crystal, space group, method, remark, formation energy referenced to the P-31m phases of Hf6C and Zr6C [meV atom⁻¹]
HfZr5C, No. 8, DFT (LDA), doubtful: it includes the strain energy of another functional's geometry, 3.060